Calculated properties

Compound, Space group, Case, Theory, Remark, Atomic volume [Å³ per atom]
BaCdSn2, Amm2, -, PBEsol, -, 33
orthorhombic cobalt aluminide, "Pnma, #62", -, r²SCAN, -, 12
monoclinic InCu7O4, "P2/m, #10", uniaxial strain ∥ [001]: -3%, PBE, -, 15
hexagonal WMo2ReS8, "P-6m2, #187", -, GFN1-xTB (tight binding), doubtful: it relaxed to a cell whose proportions differ from the given one's by over 8%, 17
orthorhombic CdSnH3F3, "Pmmm, #47", -, PBE, -, 18
InGaAs2, Cm, -, PBEsol, -, 25
Tl6SiGeF14, Cmmm, +1.2% biaxial strain in the (100) plane, PBEsol, -, 17
SrCa, Pmma, -, r²SCAN, -, 50
orthorhombic PbSnTe2, "Pmma, #51", -, PBEsol, -, 33
monoclinic Cs2Pb2Cl3Br3, "Cm, #8", +1.6% isotropic strain within the (100) plane, LDA, -, 37
KTlCl2, P-3m1, -, MACE-MPA-0 (machine-learned potential), -, 34
Rb2Sn2Cl3I3, Pmmm, -, PBE, -, 42